First-principles data

We ran DFT (r2SCAN) on Ta3Be2GaC in Fd-3m and found that its ρ<sub>ph</sub>(300 K) along the best-conducting direction (r2SCAN) is 137.24 uOhm cm, its resistivity ratio of the least conductive to the most conductive direction at the r2SCAN level is 1.00, its phonon-limited resistivity at 77 K from the Ziman formula (r2SCAN) is 20.80 uOhm cm, its r2SCAN phonon-limited TCR at room temperature is 0.381 % per K, its electron transport lifetime τ<sub>tr</sub> at room temperature (Drude model, r2SCAN) is 9.1 fs and its Drude plasma frequency calculated with r2SCAN is 1.98 eV.

When KNaTaWO<sub>6</sub> in #100 is calculated with DFT (r2SCAN), the ρ<sub>ph</sub>(300 K) along the best-conducting direction (r2SCAN) is 18.45 uOhm cm.

We ran DFT (r2SCAN) on SrCu<sub>9</sub>Zn<sub>4</sub> in #140 and found that its ρ<sub>ph</sub>(300 K) along the best-conducting direction (r2SCAN) is 8.18 uOhm cm, its resistivity ratio of the least conductive to the most conductive direction at the r2SCAN level is 1.56, its phonon-limited resistivity at 77 K from the Ziman formula (r2SCAN) is 1.88 uOhm cm, its r2SCAN phonon-limited TCR at room temperature is 0.354 % per K, its electron transport lifetime τ<sub>tr</sub> at room temperature (Drude model, r2SCAN) is 14.5 fs and its Drude plasma frequency calculated with r2SCAN is 5.60 eV.

We ran DFT (r2SCAN) on Ca2Pd6C in Fm-3m and found that its ρ<sub>ph</sub>(300 K) along the best-conducting direction (r2SCAN) is 31.17 uOhm cm, its resistivity ratio of the least conductive to the most conductive direction at the r2SCAN level is 1.00, its phonon-limited resistivity at 77 K from the Ziman formula (r2SCAN) is 5.17 uOhm cm, its r2SCAN phonon-limited TCR at room temperature is 0.384 % per K, its electron transport lifetime τ<sub>tr</sub> at room temperature (Drude model, r2SCAN) is 56.7 fs and its Drude plasma frequency calculated with r2SCAN is 1.66 eV.

We ran DFT (r2SCAN) on Nb<sub>3</sub>SiC<sub>3</sub> in #194 and found that its ρ<sub>ph</sub>(300 K) along the best-conducting direction (r2SCAN) is 49.17 uOhm cm, its resistivity ratio of the least conductive to the most conductive direction at the r2SCAN level is 1.32, its phonon-limited resistivity at 77 K from the Ziman formula (r2SCAN) is 6.42 uOhm cm, its r2SCAN phonon-limited TCR at room temperature is 0.407 % per K, its electron transport lifetime τ<sub>tr</sub> at room temperature (Drude model, r2SCAN) is 6.4 fs and its Drude plasma frequency calculated with r2SCAN is 3.79 eV.

When LiCuSb in #129 is calculated with DFT (r2SCAN), the ρ<sub>ph</sub>(300 K) along the best-conducting direction (r2SCAN) is 11.82 uOhm cm.

When Ca<sub>2</sub>ReC<sub>2</sub> in #62 is calculated with DFT (r2SCAN), the ρ<sub>ph</sub>(300 K) along the best-conducting direction (r2SCAN) is 17.03 uOhm cm, the resistivity ratio of the least conductive to the most conductive direction at the r2SCAN level is 111.95, the phonon-limited resistivity at 77 K from the Ziman formula (r2SCAN) is 6.02 uOhm cm, the r2SCAN phonon-limited TCR at room temperature is 0.422 % per K, the electron transport lifetime τ<sub>tr</sub> at room temperature (Drude model, r2SCAN) is 42.7 fs and the Drude plasma frequency calculated with r2SCAN is 1.51 eV.

When CaCu<sub>2</sub>Si<sub>2</sub> in #139 is calculated with DFT (r2SCAN), the ρ<sub>ph</sub>(300 K) along the best-conducting direction (r2SCAN) is 6.87 uOhm cm, the resistivity ratio of the least conductive to the most conductive direction at the r2SCAN level is 1.41, the phonon-limited resistivity at 77 K from the Ziman formula (r2SCAN) is 1.03 uOhm cm, the r2SCAN phonon-limited TCR at room temperature is 0.393 % per K, the electron transport lifetime τ<sub>tr</sub> at room temperature (Drude model, r2SCAN) is 16.2 fs and the Drude plasma frequency calculated with r2SCAN is 5.95 eV.

We ran DFT (r2SCAN) on Zr<sub>2</sub>B<sub>2</sub>C in #166 and found that its ρ<sub>ph</sub>(300 K) along the best-conducting direction (r2SCAN) is 7.33 uOhm cm, its resistivity ratio of the least conductive to the most conductive direction at the r2SCAN level is 1.09, its phonon-limited resistivity at 77 K from the Ziman formula (r2SCAN) is 0.36 uOhm cm, its r2SCAN phonon-limited TCR at room temperature is 0.528 % per K, its electron transport lifetime τ<sub>tr</sub> at room temperature (Drude model, r2SCAN) is 37.5 fs and its Drude plasma frequency calculated with r2SCAN is 4.10 eV.

We ran DFT (r2SCAN) on Y<sub>2</sub>BC<sub>2</sub> in #139 and found that its ρ<sub>ph</sub>(300 K) along the best-conducting direction (r2SCAN) is 15.36 uOhm cm, its resistivity ratio of the least conductive to the most conductive direction at the r2SCAN level is 3.54, its phonon-limited resistivity at 77 K from the Ziman formula (r2SCAN) is 2.70 uOhm cm, its r2SCAN phonon-limited TCR at room temperature is 0.445 % per K, its electron transport lifetime τ<sub>tr</sub> at room temperature (Drude model, r2SCAN) is 10.1 fs and its Drude plasma frequency calculated with r2SCAN is 4.06 eV.

When SrC6F in P63/mmc is calculated with DFT (r2SCAN), the ρ<sub>ph</sub>(300 K) along the best-conducting direction (r2SCAN) is 5.52 uOhm cm, the resistivity ratio of the least conductive to the most conductive direction at the r2SCAN level is 13.22, the phonon-limited resistivity at 77 K from the Ziman formula (r2SCAN) is 1.08 uOhm cm, the r2SCAN phonon-limited TCR at room temperature is 0.555 % per K, the electron transport lifetime τ<sub>tr</sub> at room temperature (Drude model, r2SCAN) is 25.8 fs and the Drude plasma frequency calculated with r2SCAN is 4.87 eV.

We ran DFT (r2SCAN) on PbPt<sub>6</sub>O<sub>8</sub> in #200 and found that its ρ<sub>ph</sub>(300 K) along the best-conducting direction (r2SCAN) is 15.72 uOhm cm, its resistivity ratio of the least conductive to the most conductive direction at the r2SCAN level is 1.00, its phonon-limited resistivity at 77 K from the Ziman formula (r2SCAN) is 2.74 uOhm cm, its r2SCAN phonon-limited TCR at room temperature is 0.367 % per K, its τ<sub>Drude</sub>(300 K) is 22.5 fs and its Drude plasma frequency calculated with r2SCAN is 3.72 eV.

We ran DFT (r2SCAN) on TbCoC2 in Amm2 and found that its ρ<sub>ph</sub>(300 K) along the best-conducting direction (r2SCAN) is 47.69 uOhm cm, its resistivity ratio of the least conductive to the most conductive direction at the r2SCAN level is 1.39, its phonon-limited resistivity at 77 K from the Ziman formula (r2SCAN) is 5.04 uOhm cm, its phonon-limited TCR at room temperature is 0.446 % per K, its electron transport lifetime τ<sub>tr</sub> at room temperature (Drude model, r2SCAN) is 19.2 fs and its Drude plasma frequency calculated with r2SCAN is 2.15 eV.

When Zr<sub>2</sub>BeBN in #160 is calculated with DFT (r2SCAN), the ρ<sub>ph</sub>(300 K) along the best-conducting direction (r2SCAN) is 11.96 uOhm cm, the resistivity ratio of the least conductive to the most conductive direction at the r2SCAN level is 1.29, the Ziman resistivity ρ<sub>e</sub>-ph at T = 77 K is 0.73 uOhm cm, the r2SCAN phonon-limited TCR at room temperature is 0.488 % per K, the electron transport lifetime τ<sub>tr</sub> at room temperature (Drude model, r2SCAN) is 28.3 fs and the Drude plasma frequency calculated with r2SCAN is 3.51 eV.

When DyCu2Al3 in P6/mmm is calculated with DFT (r2SCAN), the ρ<sub>ph</sub>(300 K) along the best-conducting direction (r2SCAN) is 14.43 uOhm cm, the resistivity ratio of the least conductive to the most conductive direction at the r2SCAN level is 1.05, the Ziman resistivity ρ<sub>e</sub>-ph at T = 77 K is 2.53 uOhm cm, the r2SCAN phonon-limited TCR at room temperature is 0.365 % per K, the electron transport lifetime τ<sub>tr</sub> at room temperature (Drude model, r2SCAN) is 16.0 fs and the Drude plasma frequency calculated with r2SCAN is 4.54 eV.

When ScMgAg<sub>2</sub> in #225 is calculated with DFT (r2SCAN), the ρ<sub>ph</sub>(300 K) along the best-conducting direction (r2SCAN) is 13.82 uOhm cm, the resistivity ratio of the least conductive to the most conductive direction at the r2SCAN level is 1.00, the phonon-limited resistivity at 77 K from the Ziman formula (r2SCAN) is 2.65 uOhm cm, the r2SCAN phonon-limited TCR at room temperature is 0.352 % per K, the electron transport lifetime τ<sub>tr</sub> at room temperature (Drude model, r2SCAN) is 11.7 fs and the Drude plasma frequency calculated with r2SCAN is 5.51 eV.

We ran DFT (r2SCAN) on ThB<sub>4</sub> in #127 and found that its ρ<sub>ph</sub>(300 K) along the best-conducting direction (r2SCAN) is 6.32 uOhm cm, its resistivity ratio of the least conductive to the most conductive direction at the r2SCAN level is 2.12, its Ziman resistivity ρ<sub>e</sub>-ph at T = 77 K is 0.74 uOhm cm, its r2SCAN phonon-limited TCR at room temperature is 0.541 % per K, its electron transport lifetime τ<sub>tr</sub> at room temperature (Drude model, r2SCAN) is 20.8 fs and its Drude plasma frequency calculated with r2SCAN is 4.91 eV.

When Sc<sub>3</sub>ZnAl<sub>7</sub>Ge in #63 is calculated with DFT (r2SCAN), the ρ<sub>ph</sub>(300 K) along the best-conducting direction (r2SCAN) is 14.66 uOhm cm.

When ScZr<sub>2</sub>C<sub>3</sub> in #164 is calculated with DFT (r2SCAN), the ρ<sub>ph</sub>(300 K) along the best-conducting direction (r2SCAN) is 9.23 uOhm cm, the resistivity ratio of the least conductive to the most conductive direction at the r2SCAN level is 1.41, the phonon-limited resistivity at 77 K from the Ziman formula (r2SCAN) is 0.42 uOhm cm, the phonon-limited TCR at room temperature is 0.507 % per K, the electron transport lifetime τ<sub>tr</sub> at room temperature (Drude model, r2SCAN) is 19.7 fs and the Drude plasma frequency calculated with r2SCAN is 4.93 eV.

When Pt<sub>4</sub>HgZn<sub>3</sub> in #123 is calculated with DFT (r2SCAN), the ρ<sub>ph</sub>(300 K) along the best-conducting direction (r2SCAN) is 3.23 uOhm cm, the resistivity ratio of the least conductive to the most conductive direction at the r2SCAN level is 1.50, the Ziman resistivity ρ<sub>e</sub>-ph at T = 77 K is 0.84 uOhm cm, the r2SCAN phonon-limited TCR at room temperature is 0.346 % per K, the electron transport lifetime τ<sub>tr</sub> at room temperature (Drude model, r2SCAN) is 23.3 fs and the Drude plasma frequency calculated with r2SCAN is 7.12 eV.

We ran DFT (r2SCAN) on Pd<sub>2</sub>AuZn in #123 and found that its ρ<sub>ph</sub>(300 K) along the best-conducting direction (r2SCAN) is 3.24 uOhm cm, its resistivity ratio of the least conductive to the most conductive direction at the r2SCAN level is 1.23, its phonon-limited resistivity at 77 K from the Ziman formula (r2SCAN) is 0.65 uOhm cm, its r2SCAN phonon-limited TCR at room temperature is 0.350 % per K, its τ<sub>Drude</sub>(300 K) is 34.0 fs and its Drude plasma frequency calculated with r2SCAN is 6.45 eV.